Calculated properties

PBEsol predicts that AlInN4Y2 (#10) (remark: doubtful) has a hole mass (harmonic mean over directions) of 0.753 m_e.